Calculations on TaCO4 (space group Cmmm) with r2SCAN+rVV10 yield a formation energy of -2.17 eV/atom. With r2SCAN+rVV10, we obtain for Na2Si2O5·10H2O (space group C2) (no spin) a formation energy of -1.44 eV/atom.